First-principles data

HSE06 run on tetragonal intermetallic TaCo₂Cu [P4/mmm, No. 123] (remark: doubtful: the average over energy may be far from the value at the Fermi level itself, and can even change the other way) finished: density of states within about 0.4 eV of the Fermi level = 0.143 states/eV per atom
LDA run on cubic intermetallic VCo₃ [Pm-3m, No. 221] finished: density of states within about 0.4 eV of the Fermi level = 1.030 states/eV per atom
r2SCAN run on tetragonal intermetallic FePt₄ (110) [I4/m, No. 87], film 8.7 angstroms in thickness finished: density of states within about 0.2 eV of the Fermi level = 0.963 states/eV per atom, spin polarisation near the Fermi level = -23.73 %, largest spin moment on one atom = 3.533 μB
PBEsol run on orthorhombic intermetallic La₃Al₂Ga₂ [Immm, No. 71] finished: formation energy = -0.50 eV per atom
AM05 run on monoclinic CsAuNH₃ [C2/c, No. 15] finished: calculated widest gap near the Fermi level = 0.815 eV, calculated gap between filled and empty levels = 0.815 eV
PBEsol run on hexagonal intermetallic Zr₅CoPb₃ [P6₃/mcm, No. 193], Al substituting for Co (Al_Co), substituted fraction x = 1/4 finished: substitution energy = -0.43 eV
r2SCAN+SOC run on rhombohedral BeHg₆Te₇ (beryllium mercury telluride) [R3, No. 146], neutral interstitial Te (Teᵢ), 28-atom cell, chemical potentials of the pure elements (remark: doubtful: it includes the strain energy of another functional's geometry) finished: formation energy = 1.48 eV
OFR2 run on tetragonal TaV₂W₂Si₁₀ (tantalum vanadium tungsten silicide) [I4/mmm, No. 139] finished: density of states within about 0.4 eV of the Fermi level = 0.282 states/eV per atom
PBEsol run on tetragonal intermetallic PtPd₉Au₂ [P4/mmm, No. 123], neutral Pd vacancy defect (Vac_Pd) (site 1 of 4), 24-atom supercell finished: density of states within about 0.4 eV of the Fermi level = 1.396 states/eV per atom
r2SCAN+D3(BJ) run on SrCuO2 [Cmcm] finished: density of states within about 0.4 eV of the Fermi level = 0.173 states/eV per atom
PBEsol run on Y2ScInN4 [C2/m], neutral Y vacancy (site 2 of 2), 32-atom cell (remark: doubtful: the cell isn't fully relaxed) finished: net spin moment of the cell = 2.299 μB, largest spin moment on one atom = 0.340 μB
HSE06 run on tetragonal Sc₅GaTe₄ (scandium gallium telluride) [I4/m, No. 87] (remark: doubtful: it includes the strain energy of another functional's geometry) finished: formation energy = -1.19 eV per atom